According to DFT (PBEsol), tetragonal ZrMn₂V (space group P4/mmm) has a net spin moment of 0.13 μB/atom.
At the DFT (PBEsol) level, cubic TbHg (space group Pm3̄m) shows a net spin moment of 2.97 μB/atom.
According to DFT (PBEsol), the orthorhombic MnFe₆Al₅ (010) surface (space group Cmmm) (film thickness 6.0 Å) has a net spin moment of 0.93 μB/atom.
At the r2SCAN meta-GGA level, monoclinic Ir₂Co₈NiPt (space group C2) shows a net spin moment of 1.42 μB/atom.
At the DFT (PBEsol) level, a (100) film of RhNi3 (about 8 Å thick ({0001} on the underlying hexagonal axes), with Pd for the outermost Ni) shows a net spin moment of 0.55 μB/atom.
At the DFT (PBEsol) level, a (100) thin film of CePd₂Si₂ (≈8 Å thick, Ce → La substitution at the outermost Ce sites) shows a net spin moment of 0.03 μB/atom.
According to DFT-LDA, the tetragonal PuPt₂Si₂ (100) surface (space group P4/nmm) (film thickness 8.4 Å) (remark: not the ground state) has a net spin moment of 1.05 μB/atom.
At the r2SCAN meta-GGA level, the trirutile NiSb₂O₆ (100) surface (film thickness 7.0 Å) shows a net spin moment of 0.22 μB/atom.
According to DFT (PBEsol), the trigonal CaIr₂O₆ (112̄0) surface (space group P3̄1m) (film thickness 7.9 Å) has a net spin moment of 0.00 μB/atom.
At the r2SCAN+rVV10 level, trigonal IrCo₄Ag₃ (space group P3m1) shows a net spin moment of 1.01 μB/atom.
According to BEEF-vdW, the cubic MnCo₂Al (110) surface (space group Fm3̄m) (film thickness 9.9 Å) has a net spin moment of 1.08 μB/atom.
According to r2SCAN meta-GGA, tetragonal NbW₂CrN₂ (space group P4mm) has a net spin moment of 0.32 μB/atom.
According to r2SCAN meta-GGA, PuZn2 (space group Fd-3m) has a net spin moment of 1.81 μB/atom.
At the HSE06 hybrid DFT level, orthorhombic NiMoO₄ (space group Cmcm) shows a net spin moment of 0.33 μB/atom.
At the mBEEF level, the tetragonal YbCr₂Si₂ (100) surface (space group I4/mmm) (film thickness 5.6 Å) (remark: doubtful; 4f moments left out) shows a net spin moment of 0.55 μB/atom.
At the TM level, tetragonal Rh₄CoNi₄ (space group I4/mmm) shows a net spin moment of 0.68 μB/atom.
At the HSE06 hybrid DFT level, the orthorhombic MnNi₅Zn₆ (001) surface (space group Immm) (film thickness 5.6 Å) shows a net spin moment of 0.35 μB/atom.
At the r2SCAN+D3(BJ) level, NbV3S8 (space group Imm2) shows a net spin moment of 0.31 μB/atom.
At the DFT (PBEsol) level, the (001) surface of ScFe4P2 (space group P42/mnm) (8.8 Å film) shows a net spin moment of 0.77 μB/atom.
According to DFT-LDA, the rutile VO₂ (001) surface (film thickness 4.2 Å) has a net spin moment of 0.11 μB/atom.
According to r2SCAN meta-GGA, trigonal HfTaV (space group P3m1) has a net spin moment of 0.54 μB/atom.
At the DFT-LDA level, the tetragonal Sc₅Co₄Ga (110) surface (space group P4/mmm) (film thickness 8.8 Å) shows a net spin moment of 0.00 μB/atom.
According to HSEsol, the (101) surface of Co3Si (space group I4/mcm) (4.0 Å film) has a net spin moment of 1.40 μB/atom.
At the TM level, a (100) thin film of MoCo₂Pt (≈7 Å thick, Co → Rh substitution at the outermost Co sites) shows a net spin moment of 0.32 μB/atom.
At the HISS level, the (100) surface of BaCuCrAs2 (space group I-4m2) (4.1 Å film) shows a net spin moment of 0.60 μB/atom.
According to optB88-vdW, the trigonal FeCoNi₂ (112̄0) surface (space group P3̄m1) (film thickness 4.9 Å) has a net spin moment of 1.50 μB/atom.
According to rev-vdW-DF2+U, the (100) surface of HoVO4 (space group I41/amd) (3.6 Å film) has a net spin moment of 0.67 μB/atom.
At the DFT (PBEsol) level, orthorhombic MgFe₃O₅ (space group Cmcm) (remark: not the ground state) shows a net spin moment of 1.11 μB/atom.
According to r2SCAN meta-GGA, the hexagonal Mn₄ZnGaC₂ (112̄0) surface (space group P6̄m2) (film thickness 4.3 Å) has a net spin moment of 1.48 μB/atom.
According to DFT (PBEsol), tetragonal Ni₂MnGa (space group I4/mmm) has a net spin moment of 1.01 μB/atom. Experimentally, Ni2MnGa (Fm-3m) has a saturation moment per atom of 1 μB (bulk samples).
According to r2SCAN meta-GGA, tetragonal Co₄Pt₅Zn (space group P4/mmm) has a net spin moment of 0.99 μB/atom.
At the r2SCAN meta-GGA level, the tetragonal Na₂SrCoO₄ (100) surface (space group I4̄) (film thickness 11.4 Å) shows a net spin moment of 0.38 μB/atom.